Calculated properties

Crystal & Symmetry & Case & Method & Remark & Result \\
\hline
(100)-oriented Cs$_2$CuAuI$_6$ surface & I4/mmm & 12.1 Å film & HSE06 & - & computed min. direct gap 1.411 eV \\
Co$_4$PdSe$_8$ & I-4m2 & Al$_\text{Co}$, 1 in 8 & r2SCAN & - & a 7.110 Å; lattice parameter c 9.989 Å; average distance from the dopant site to its 6 nearest neighbors 2.527 Å; atomic volume change ΔΩ/Ω$_0$ 1.827 % \\
epsilon-Ti2N & P42/mnm & (001) surface, 6.0 Å film & PBEsol & - & E$_{vac}$ − E$_F$ 3.18 eV \\
Ga2V2O7 & C2/m & (110) surface, 14.6 Å film & PBEsol & - & E$_{vac}$ − E$_F$ 4.53 eV \\
Y$_2$IrPt$_3$Al$_4$ & P-4m2 & La$_\text{Y}$, 1 in 8 & PBEsol & - & energy of substitution 0.15 eV \\
PtPd$_3$Se$_8$ & C2/m & Se$_\text{Pd}$[0] (site 2 of 2), 36-atom cell, from the pure elements & rVV10 & doubtful: the cell, or its vacuum, may be too small for this result & defect formation energy 1.16 eV \\
LuScCu2O2SeS & Imm2 & - & r2SCAN & - & density 6.889 g/cc; mean distance to the closest neighbouring atom 2.266 Å; a 5.261 Å; length of lattice vector b 5.273 Å; lattice parameter c 17.03 Å; average nearest-neighbor distance around Se (CN = 4) 2.489 Å \\
Y$_3$Ni$_8$Ag & Cm & V$_\text{Ni}$[0] (site 3 of 4), 36-atom cell, from the pure elements & r2SCAN & - & defect formation energy 1.78 eV \\